Computed values

2H-AlN, complex formed by a Zn dopant on an Al site and a Zn dopant on an Al site, charge 0, spin 1, about Cs symmetry, nucleus: Al with 4 N at 1.87 to 1.90 Å, 2.91 Å from the atom with the most spin by DD-PBE0 on HSE06 geometries (remark: sensitive to the k-mesh; the isotropic part lacks core polarization) → isotropic ²⁷Al hyperfine coupling a -10.7 MHz, axial ²⁷Al hyperfine coupling b (A∥ = a + 2b) 0.44 MHz